Calculated properties

1. Ag2HgSiO4 in I-4: DFT (PBEsol) V/N 13.3 A^3/atom
2. Cu2TiCl6 in R3: r²SCAN+D3(BJ) calculated bandgap 1.00 eV